* NbPtSe₄ (P2/m, no. 10): r2SCAN+D3(BJ) ΔEf -0.56 eV per atom
* Ca2PdVO5 (P-1): DFT-r2SCAN largest on-site spin moment 0.850 Bohr magnetons
* Bi₃SbPO₄Cl (Cm, no. 8): DFT-PBE cell parameter a 12.68 Å, b lattice parameter 3.854 Å, unit-cell parameter c 8.036 Å, theoretical density 7.611 g/cm³, avg. NN distance rNN 2.347 Å, β (conventional cell) 102.3 deg
* Sb₄Ga₃BN₈ (Pm, no. 6): PET-OMat-S (machine-learned potential) ΔEf 0.16 eV per atom
* SnSiO4 (P321), on the lattice of GeSiO4: PBE0 theoretical energy band gap 4.77 eV
* ordered In₁.₅Al₁.₅N₂As (P3m1, no. 156), -1.5% isotropic strain within the (0001) plane: DFT-PBEsol V/N 16.4 Å³ per atom
* Ga3NAs2 (I-4m2): PET-OMat-S (machine-learned potential) bulk modulus B0 78 GPa
* CuPtNiAl3 (Amm2): DFT-PBEsol ΔEf -0.64 eV per atom